{"compound": "HF on the bare GaSb(110) surface", "system": "molecular adsorption, coverage 0.63 nm⁻²", "method": "RPBE-D3//r²SCAN+rVV10", "remark": "the same calculation in r2SCAN+rVV10 missed its lab check", "adsorption energy E_ads (negative = exothermic) [eV]": -0.31}
{"compound": "free pair of neutral titanium and bromine atoms", "system": "lowest-lying electronic state obtained", "method": "scalar-relativistic r²SCAN", "ΔE from the lowest to the next-lowest electronic configuration found at R = 1.2 Å [eV]": 0.04, "ΔE from the lowest to the next-lowest electronic configuration found at R = 1.3 Å [eV]": 0.09, "ΔE from the lowest to the next-lowest electronic configuration found at R = 1.4 Å [eV]": 0.04, "ΔE from the lowest to the next-lowest electronic configuration found at R = 1.5 Å [eV]": 0.03, "ΔE from the lowest to the next-lowest electronic configuration found at R = 1.6 Å [eV]": 0.04, "ΔE from the lowest to the next-lowest electronic configuration found at R = 1.8 Å [eV]": 0.08}
{"compound": "baddeleyite (ZrO2)", "system": "vacancy–aluminum defect pair (V_O–Al_Zr), charge -1, on the O site with 4 Zr at 2.15 to 2.27 Å, atom: O with 1 Al at 1.99 Å and 3 Zr at 2.16 to 2.56 Å, 2.0 Å from the defect", "method": "HSE06 ΔSCF on r²SCAN geometries", "remark": "such values missed their lab check", "O 1s binding energy shift with respect to the corresponding site in the pristine bulk [eV]": -0.59, "ΔEB(O 1s) relative to the perfect-crystal O site average [eV]": -0.34}
{"compound": "Ru", "space_group": "P6_3/mmc, No. 194", "system": "interstitial Cl atom at a basal edge dislocation with b = 1/3⟨11-20⟩, b = 1/3⟨11-20⟩, line direction ⟨1-100⟩, slip plane (0001), one defect per 9.3 Å of dislocation line", "method": "r²SCAN on PBEsol geometries", "remark": "this method missed its lab check in other metals", "Eb to the dislocation, positive if attractive [eV]": 5.54}
{"compound": "the gas-phase reaction Zn(dmap)2 + H2O → Zn(OH)(dmap) + Hdmap", "system": "dmap: 1-dimethylamino-2-propoxo", "method": "ωB97M(2)//PBE0-D3(BJ)", "remark": "not checked against measurements; the saddle lies below the separated products; the reactants first form a complex; the barrier from the reactants' complex may be much higher", "one-step activation enthalpy at 298 K relative to the separated reactants [kJ mol⁻¹]": -25.2}
{"compound": "W(110) with adsorbed CH3NCH2", "method": "RPBE//rev-vdW-DF2", "remark": "the same calculation in rev-vdW-DF2 missed its lab check", "E_ads (negative if bound) [eV]": -1.78, "formation energy (gas-phase references: CH4, NH3, H2) [eV]": 1.54}
{"compound": "single Zr adatom on a MoS2 monolayer", "method": "r²SCAN+rVV10", "nearest-neighbour distance to S at the saddle point for the most facile hop [angstrom]": 2.33, "saddle-point height over the outermost atom of the clean surface, lowest-energy hopping path [angstrom]": 1.52, "Bader charge at the saddle point for the most favorable hop [e]": 1.32, "adatom spin moment magnitude (Hirshfeld) at the lowest-barrier hopping saddle point [μ_B]": 1.40}
{"compound": "C-doped puckered GeS monolayer, C on the S sublattice, free-standing", "method": "r²SCAN+rVV10", "remark": "not checked against measurements", "formation energy when neutral (from graphite and α-S) [eV]": 3.99}
{"compound": "Mo", "space_group": "Im-3m, No. 229", "system": "pure shear stress on the (112) plane in the [-1-11] direction", "method": "DFT-PBEsol", "remark": "the same calculation in r2SCAN missed its lab check", "ideal shear strength τ_max (first peak of true stress vs. strain) [GPa]": 16.3}
{"compound": "gas-phase dissociative electron attachment e⁻ + Y(MeCp)3 → Y(MeCp)2⁻ + MeCp", "method": "r²SCAN-D4//ωB97X-D3(BJ)", "remark": "not checked against measurements", "thermochemical threshold at 0 K [eV]": 3.34}
{"compound": "hexagonal La2O3(0001) hydroxylated to 10.0 OH/nm²", "system": "reaction O-H* + SiMe3(NMe2) → O-SiMe3* + HNMe2 (first ligand exchange), 1.20 nm² supercell", "method": "r²SCAN+rVV10", "remark": "not checked against measurements", "ΔE_ads before reaction (negative if bound) [eV]": -0.79, "net reaction energy including product desorption, from separated reactants to separated products [eV]": -1.13, "reaction energy from separated reactants to adsorbed products, before desorption [eV]": -1.79, "desorption energy of the gas-phase product [eV]": 0.67}
{"compound": "bare (0001)-oriented cobalt surface", "system": "surface Co atom (bonded to 9 Co, and to W of the adsorbate; 0.1 Å above the adsorbate-free surface's top heavy atom) beside reacted W(CO)6 (split into C5O5W (on Co) and CO (on Co)), θ = 1.19 nm⁻²", "method": "PBEsol ΔSCF on r²SCAN+rVV10 geometries", "remark": "its lab check passed, but had no case like this; other products may be lower; about the mean of a spin-split line", "Co 2p3/2 BE shift from the substrate signal [eV]": -0.18}